DFT results

amorphous Al2O3 with a surface OH density of 7.2 nm⁻², adsorbed product of the step O-H* + ZnEt2 → O-ZnEt* + C2H6, coverage 0.90 per nm² | r2SCAN on r2SCAN+rVV10 geometries (remark: one small patch, and a learned potential made the glass; the surface is metastable, as it has a lower form; the product may have lower forms) | adsorbate-induced VL shift vs. the surface before adsorption: -0.39 eV
α-cristobalite SiO2(101) with 4.9 single silanols per nm², adsorbed product of the step O-H* + Co(iPr-amd)2 → O-Co(iPr-amd)* + HiPr-amd (iPr-amd = N,N'-diisopropylacetamidinato), coverage 0.61 per nm² | r2SCAN on r2SCAN+rVV10 geometries (remark: the product may have lower forms) | adsorbate-induced VL shift vs. the surface before adsorption: -0.70 eV
bare zinc-blende ZnS(110), intact adsorbed MoO2Cl2, coverage 0.82 per nm² | r2SCAN on r2SCAN+rVV10 geometries | adsorbate-induced VL shift vs. the surface before adsorption: 0.07 eV
β-Si3N4 (0001) with surface densities of 6.0 nm⁻² for OH and 6.0 nm⁻² for NH, intact adsorbed AlMe2(OiPr), coverage 0.67 per nm² | r2SCAN on r2SCAN+rVV10 geometries (remark: the surface is metastable, as it has a lower form) | adsorbate-induced VL shift vs. the surface before adsorption: -0.24 eV
hydroxylated wurtzite ZnO(0001) with a bridging OH density of 5.6 × 10¹⁴ cm⁻², reacted SiH2I2 (split into SiH2 (on O) and 2 × I (on Zn)), coverage 0.92 per nm² | r2SCAN on r2SCAN+rVV10 geometries (remark: the slab has an unscreened polarization field; other products may be lower) | adsorbate-induced VL shift vs. the surface before adsorption: 1.86 eV
bare (010) β-Ga2O3, intact adsorbed SiMe3(NMe2), coverage 0.73 per nm² | r2SCAN on r2SCAN+rVV10 geometries (remark: the surface is metastable, as it has a lower form) | adsorbate-induced VL shift vs. the surface before adsorption: -1.24 eV
hydroxylated m-HfO2(-111) slab with 2.3 singly coordinated and 2.3 bridge-bonded OH groups per nm² of surface, intact adsorbed SiMeCl3, coverage 0.76 per nm² | r2SCAN on r2SCAN+rVV10 geometries (remark: at best metastable, as a reacted form is lower) | adsorbate-induced VL shift vs. the surface before adsorption: 0.06 eV
fluorinated anatase TiO2(101), with 5.2 terminal F and 5.2 bridging F per nm², intact adsorbed iPrOH, coverage 0.86 per nm² | r2SCAN on r2SCAN+rVV10 geometries | adsorbate-induced VL shift vs. the surface before adsorption: -1.04 eV
Cu2O(111) (clean surface), intact adsorbed Ru(EtCp)2, coverage 0.81 per nm² | r2SCAN on r2SCAN+rVV10 geometries (remark: another termination may be more stable; the surface is metastable, as it has a lower form) | adsorbate-induced VL shift vs. the surface before adsorption: -1.12 eV
Cl-terminated Si(111) (one Cl per top-layer Si atom), reacted H2O2 (split into H2O (with no bond to the surface) and O (on Si)), coverage 0.87 per nm² | r2SCAN on r2SCAN+rVV10 geometries (remark: other products may be lower) | adsorbate-induced VL shift vs. the surface before adsorption: 0.11 eV
amorphous Si2N2O with surface densities of 1.7 NH2, 3.4 OH and 3.4 NH per nm², intact adsorbed MeCHO, coverage 0.85 per nm² | r2SCAN on r2SCAN+rVV10 geometries (remark: one small patch, and a learned potential made the glass; the surface is metastable, as it has a lower form; at best metastable, as a reacted form is lower) | adsorbate-induced VL shift vs. the surface before adsorption: -0.34 eV
bare Ge(100), with buckled dimers (p(2×2)), intact adsorbed SiH(NMe2)3, coverage 0.78 per nm² | r2SCAN on r2SCAN+rVV10 geometries | adsorbate-induced VL shift vs. the surface before adsorption: -1.73 eV
AlN(10-10) (clean surface), reacted AlMe2(OiPr) (split into C4H10AlO (on Al and N) and CH3 (on Al)), coverage 0.59 per nm² | r2SCAN on r2SCAN+rVV10 geometries (remark: other products may be lower) | adsorbate-induced VL shift vs. the surface before adsorption: -0.22 eV
In0.5Ga0.5As(110) (clean surface), intact adsorbed SiMe3(NMe2), coverage 0.69 per nm² | r2SCAN on r2SCAN+rVV10 geometries (remark: the alloy is an ordered stand-in) | adsorbate-induced VL shift vs. the surface before adsorption: -0.84 eV